DFT results

crystal & symmetry & system & method & remark & result \\
\hline
reaction MoO2(acac)2(g) + 3 BH3(g) → Mo(s) + 2 CH2CCHCCH(g) + 3 BH2OH(g) + 3 H2O(g) & - & acac: acetylacetonate & r²SCAN+rVV10//rev-vdW-DF2 & this method missed its lab check, putting depositions too far uphill & ΔE$_{el}$ for the reaction 4.66 eV; free energy of reaction, ΔG$_{r}$, at 200 °C and a partial pressure of 1 bar for each gas 1.10 eV; free energy of reaction, ΔG$_{r}$, at 300 °C and a partial pressure of 1 bar for each gas 0.37 eV; free energy of reaction, ΔG$_{r}$, at 400 °C and a partial pressure of 1 bar for each gas -0.35 eV \\
clean Cu$_{2}$O(111) & - & etch step SF4(g) → F (on 1 Cu) + SF3 (on 1 O), with the surface's Cu-Cu, Cu-Cu, Cu-Cu, Cu-Cu and Cu-Cu formed, and Cu-Cu, Cu-Cu, Cu-Cu, Cu-Cu and Cu-Cu parted (SF4 breaking its S-F bond), 1.24 nm² slab model & RPBE//r²SCAN+rVV10 & not checked against measurements; the reference surface relaxed to a lower form; the surface is metastable, as it has a lower form & reactant adsorption energy (negative if bound) -0.02 eV; energy change on forming the product from the separated reactants -0.11 eV \\
OH-covered monoclinic HfO$_{2}$($\bar{1}$11) (2.3 terminal OH nm⁻², 2.3 bridging OH nm⁻²) & - & band of the bend of OH bonded to two Hf (the 3rd highest in wavenumber of 3 such; one mode per cell) at the reacting site after the step O-H* + HfCl4 → O-HfCl3* + HCl, A$_{cell}$ = 1.3 nm² & rev-vdW-DF2 & not checked against measurements; the product may have lower forms & I$_{IR}$ per cell (E ⊥ surface) 64 km/mol \\
amorphous SiO$_{2}$ with 4.1 × 10¹⁴ OH groups/cm² & - & reaction (O)2Si(SiCl3)Cl* + H2O → (O)2Si(SiCl3)(OH)* + HCl (co-reactant's ligand exchange; following O-H* + Si2Cl6 → O-Si(SiCl3)Cl2* + HCl and then O-H* + O-Si(SiCl3)Cl2* → (O)2Si(SiCl3)Cl* + HCl; the grafted Si is bonded to two O of the surface; SiCl3 = trichlorosilyl), lateral cell size 1.45 nm² & r²SCAN+rVV10 & one patch of a glass that a learned potential made & reaction-induced change in the cell's outward surface dipole, with any gaseous byproduct removed, relative to the surface before the step -0.12 e Å \\
amorphous La2O3 & - & reaction La-O + H2 → La-H + H-O of one molecule with one La-O bond, at one 2.39 Å bond picked for a low transition state and for a low product, with the attacked La bonded to 6 O, and the leaving O to 3 La at angles of 105° and 106° to the bond, in the product & r²SCAN+rVV10 & a learned potential made the glass; other bonds change too; the attacked bond doesn't fully break & r(La_attacked–O_leaving) 2.63 angstrom; distance of the molecule's attacking hydrogen atom from the attacked lanthanum atom 2.62 angstrom; distance d(H–H) between the molecule's attacking atom and the atom being transferred 2.63 angstrom; O···H distance (leaving atom to transferred atom) 0.99 angstrom \\
monoclinic zirconia & No. 14 & palladium substitutional on zirconium (Pd$_\text{Zr}$), net magnetization 2 μB (q = +2), 1 μB (q = +1), metastable geometry for q = +1 & DFT-HSE06 & the same atoms are lower as another defect; the host also self-traps holes; such energies were too low in their lab check & E$_{abs}$ for hole photoemission to the valence band from q = +2 (vertical) 1.34 eV \\
AlOs & No. 221 & argon at an interstitial site (Ar$_\text{i}$), lowest-energy site, Ar coordinated by 4 Al and 2 Os, host Os pushed off lattice sites & DFT-r2SCAN & - & shortest Ar-Al interatomic distance 2.25 angstrom; shortest Ar-Os interatomic distance 2.26 angstrom; distance from Ar to the nearest ideal Os lattice site (vacant) 1.54 angstrom \\
bare Cu(111) surface & - & C atom (bonded to 3 H and N; one of 4 alike) of intact adsorbed Mo(NtBu)2(NMe2)2, at a coverage of 0.67/nm² & r²SCAN on r²SCAN+rVV10 geometries & - & atoms-in-molecules (AIM) charge on C in the ground state 0.28 e; Q$_{Bader}$ of C (final state, incl. core-hole charge) -0.81 e; ΔN$_{Bader}$ of the adsorbate (core-hole state minus ground state, overestimates charge transfer) 0.56 \\
Ta(CH$_{3}$)$_{3}$Cl adsorbate on the Al termination of Al$_{3}$Ta(110) with an existing C$_{2}$H$_{5}$ adlayer (2.9 C$_{2}$H$_{5}$ nm⁻²) & - & lateral cell area: 1.4 nm² & r²SCAN+rVV10//rev-vdW-DF2 & the same calculation in rev-vdW-DF2 missed its lab check on clean surfaces & E$_{f}$ (vs. Ta(s), CH$_{4}$(g), HCl(g), H$_{2}$(g)) 0.23 eV; change in adsorption energy relative to the clean surface (positive = weaker binding) 0.20 eV \\
pyridine adsorbed on diamond(111), with one H on each top C atom & - & molecularly adsorbed at 1.14 per nm² & RPBE-D3//r²SCAN+rVV10 & not checked against measurements & adsorption energy, defined as E(adsorbate/surface) − E(surface) − E(free adsorbate) -0.38 eV \\
clean MgO(100) & - & ordered monolayer of the thiol C8H18S (R-SH → RS* + H*, R = octyl, H* on a surface anion), molecules packed at 4.55 per nm², 2 to a cell & optB88-vdW on rev-vdW-DF2 geometries & this kind of calculation missed its lab check; such changes were mostly too negative; protons moved, so the layer isn't quite the equation's product & ΔWF upon coating (vacuum-level offset, band bending not included) 0.70 eV \\
cubic gallium phosphide & - & silicon substitutional on phosphorus (Si$_\text{P}$), charge 0, spin 1/2, about Cs symmetry, nucleus: P with 4 Ga at 2.35 to 2.38 Å, 3.84 Å from the atom with the most spin & PBEsol on HSE06 geometries & probably depends on the cell's size; sensitive to the k-mesh; the isotropic part lacks core polarization; in a test radical the isotropic part was over 25% off the all-electron value & ³¹P Fermi contact hyperfine constant 8.68 MHz; axial hyperfine parameter b of phosphorus-31 (with A∥ = a + 2b) 9.48 MHz \\
gas-phase dissociative electron attachment e⁻ + Mg(NHMe)(NEtMe) → Mg(NHMe) + NEtMe⁻ & - & - & PBE0-D3(BJ)//ωB97X-D3(BJ) & not checked against measurements & 0 K thermochemical limit for the reaction 2.24 eV \\
the reaction CH3CH(CH3)OH* → CH3C(CH3)OH* + H* on Pt(111) & - & - & RPBE//rev-vdW-DF2 & further bonds break past the saddle; the reactant is unbound in this method, so this means little & transition-state energy relative to the adsorbed reactant 0.55 eV \\
a-InGaZnO (In:Ga:Zn = 3:2:1) & - & Zn atom (with a share of the trapped electrons; neighbours O at 1.96, 2.01 and 2.15 Å; nearest metal Ga at 2.70 Å; 2.2 Å from the defect) at interstitial H (charge -1; as a hydroxyl; nearest metals Zn at 2.2 Å, Zn at 2.4 Å, Zn at 2.5 Å, In at 3.0 Å and In at 3.1 Å) & DFT-r2SCAN & not checked against measurements; a learned potential made the glass; the structure isn't a minimum in HSE06; it may ionize in a larger cell; metals trap two of the electrons, and in HSE06 such forms are almost never as stable as charge +1; without the cell's charged background, about 0.2 eV higher per unit of positive charge; with the core hole its sign may differ & Zn 1s BE shift (initial state only) vs. mean Zn BE of the defect-free film 0.76 eV; defect-induced initial-state shift in the Zn 1s binding energy of the same atom 0.95 eV \\
interstitial O atom in the vicinity of the a-HfO$_{2}$/a-In$_{2}$O$_{3}$ interface & - & 3.4 Å from interface 2 on the a-HfO$_{2}$ side, q = 0: 3 Hf + 1 O neighbours, q = -2: 3 Hf neighbours, E$_{F}$ = E$_{VBM}$(a-In$_{2}$O$_{3}$), O$_{2}$ molecule as reference & DFT-HSE06 & one site in one model; not checked against measurements & formation energy, charge state 0 1.17 eV; formation energy, charge state -1 3.80 eV \\
a Si vacancy near the interface of SiO2 on relaxed Si0.25Ge0.75(001) & - & 0.2 Å into the amorphous SiO2 from interface 1, at a site bonded to 2 O + 2 Si & DFT-HSE06 & one site in one model; the defect moves or rebonds away from this site; this method missed its lab check & A$_{iso}$(29Si) of the atom with the highest spin population, q = -1 -275.4 MHz \\
reaction Rh(CH$_{2}$CHCH$_{2}$)$_{3}$* + O* → Rh(CH$_{2}$CHCH$_{2}$)$_{2}$(CH$_{2}$CHCH)* + OH* on Rh(211) precovered with 7.9 O per nm² & - & lateral cell area: 1.78 nm² & RPBE//rev-vdW-DF2 & the layer rearranges into a higher form than its reference, and a lower one may exist; the barrier may be far too high, as the path may not begin at the reactant's lowest pose & barrier height from the separately adsorbed reactants 1.62 eV \\
single silver adatom on the fluorine-terminated (111) surface of silicon (one fluorine atom per top-layer atom) & - & - & transition-state theory on r²SCAN+rVV10 & this method missed its lab check on barriers; may depend on the cell and k-mesh; an idealized termination & hop frequency per pathway in the easiest direction at 25 °C 3.1e+09 s⁻¹; hop frequency per pathway in the easiest direction at 100 °C 1.1e+10 s⁻¹; hop frequency per pathway in the easiest direction at 250 °C 4.4e+10 s⁻¹ \\
surface reaction SiH$_{3}$CH$_{3}$(a) → SiH$_{2}$CH$_{3}$(a) + H(a) on the Si termination of NiSi$_{2}$(111) in the presence of 15.6 preadsorbed Si atoms per nm² & - & lateral cell area: 1.15 nm² & harmonic transition-state theory on optB88-vdW//rev-vdW-DF2 & the same calculation in rev-vdW-DF2 missed its lab check on clean surfaces' barriers & 200 °C forward rate constant, log10(k/s⁻¹) 3.2; 300 °C forward rate constant, log10(k/s⁻¹) 4.7; 400 °C forward rate constant, log10(k/s⁻¹) 5.7; log10 of the reactive sticking coefficient at 300 °C -7.4 \\
rutile tin dioxide & No. 136 & cobalt substitutional on tin (Co$_\text{Sn}$), net magnetization 1 μB (q = 0), 2 μB (q = -1), metastable geometry for q = -1 & HISS & a lower electronic state was found; this method missed its lab check & charge-state transition level (0/−1) referenced to the VBM 1.70 eV; charge-state transition level (0/−1) under the CBM 2.35 eV \\
wurtzite GaN & P63mc & Sn on Ga's site next to interstitial H, in its lowest form at each charge & DD-r²SCAN & not checked against measurements & minimum principal component of the elastic dipole tensor for q = 0 (positive = expansive) 10.5 eV; second-largest principal component of the elastic dipole tensor for charge state 0 (positive if the defect expands the lattice) 11.8 eV; largest principal value of the elastic dipole tensor in charge state 0 (positive for lattice expansion) 14.2 eV \\
Al$_{3}$YN$_{4}$ & No. 8 & selenium substitutional on nitrogen (Se$_\text{N}$), ordered-alloy cell, site 2a, Al coordination number 4, mean interatomic distance to these Al atoms 2.02 Å & DFT-r2SCAN & - & Se–Al nearest-neighbour bond length for charge +1 2.40 angstrom; Se dopant offset from the lattice site at q = +1 0.11 angstrom \\
bilayer GeI$_{2}$ stacked AbC AcB with one layer rotated in plane by 180° & - & site order: bottom to top, uppercase = anion & DFT (LDA) & not checked against measurements & valence band edge referenced to the upper vacuum level -5.763 eV; CBM energy referenced to the top-surface vacuum level -3.876 eV \\
V_N–H complex near the Al$_{2}$SiO$_{5}$/GaN(0001) interface & - & interface 2 (Al$_{2}$SiO$_{5}$ on N-polar GaN(000$\bar{1}$)), 0.8 Å into the GaN & DFT-HSE06 & one site in one model & net spin polarization N↑ − N↓ in charge state +1 1 μ_B; shortest interatomic distance from the H atom to a bonded neighbour, Ga, charge state +1 1.639 angstrom; net atomic charge on the H atom from IAO population analysis, charge state +1 -0.10 e; highest Hirshfeld atomic spin density, on Ga, q = +1 0.20 μ_B \\
amorphous InZnO_x (In/Zn = 1/1) & - & O atom (bonded to 3 In and 1 Zn at 1.94 to 2.55 Å), pristine structure from quench run 5 & LAK on r²SCAN geometries & such values missed their lab check; a learned potential made the glass & ¹⁷O QCC (C_Q) -1.29 MHz \\
the aqueous cleavage of the Al-N bond of AlF2(H2O)-NHAl(OH)2(H2O) (a cluster model of AlN) by HF2⁻ & - & 3 further explicit waters, etchant at 1 mol/L, a path on which the metal first binds the new group & ωB97M-V/SMD//B3LYP-D4 & this method missed its lab check; the change with temperature is unreliable; the metal has fewer neighbors than in many solids, so may react far more easily than its film; the metal may hold too few waters; ωB97M-V's barriers on metals are below measured ones; forms with a further bridge, which can be much lower, were left out & activation free energy at 80 °C (largest rise from the reactants or any earlier minimum) 35.0 kJ/mol; decadic logarithm of the Eyring–Polanyi rate per bond in s⁻¹ at 80 °C with etchant at 1 mol dm⁻³ 7.7 \\
gas-phase dissociative ionization e⁻ + P(NH2)(OtBu)2 → P(OtBu)2 + NH2⁺ + 2 e⁻ & - & - & r²SCAN-D4//ωB97X-D3(BJ) & not checked against measurements & 0 K thermochemical limit for the reaction 14.42 eV \\
ordered Hf$_{0.5}$Zr$_{0.5}$O$_{2}$ & No. 7 & oxygen self-interstitial (O$_\text{i}$), net magnetization 0 μB (q = +2), 1 μB (q = +1), metastable geometry for q = +1 & DD-r²SCAN & one charge is never the lowest (negative U); such values missed their lab check & vertical emission energy for radiative electron capture at charge state +2 0.76 eV \\
F interstitial at the Al$_{3}$Sc(111)/wurtzite AlN(000$\bar{1}$) CSL interface with N-terminated AlN & - & one solute atom per 1.16 nm², with AlN strained 3.2% and 3.2% to fit a 4:13 surface-cell match at 13.9° rotation & DFT-r2SCAN & not checked against measurements; an idealized interface, with no sites tried inside the AlN; the conductor would break within itself first; the fracture surfaces are metastable; includes a transfer of charge that parted faces wouldn't have & ΔE$_{FS}$ of an interstitial solute, bulk Al$_{3}$Sc site to AlN fracture surface (negative if bound) -0.67 eV \\
amorphous HfO$_{2}$ film with TiN(111) top and bottom electrodes and 5.2 × 10¹⁴ cm⁻² of extra oxygen & - & O atom (bonded to 3 Hf at 2.02 to 2.17 Å; 3.8 Å into the amorphous HfO2 from the electrode's outer plane) in a stack & LAK ΔSCF on r²SCAN geometries & atoms' shifts narrowly missed their lab check; one small model of the interface; the stack has a lower, rebuilt form; the oxide's binding energies are probably too high & O 1s BE (vs. E$_{F}$, calibrated to one measured line) 531.62 eV \\
Si-N bond-breaking reaction in wet etching of silicon nitride by aqueous F⁻ (cluster model Si(NH$_{2}$)$_{2}$(OH)-NHSiH$_{3}$) & - & microsolvated by 2 extra waters, 1 mol/L etchant, associative route, not the most favorable path found & ωB97M-V/SMD//B3LYP-D4 & this method missed its lab check; ωB97M-V's Si-N barriers are far below those from measured etch rates & activation free energy at 25 °C (largest rise from the reactants or any earlier minimum) 65.0 kJ/mol \\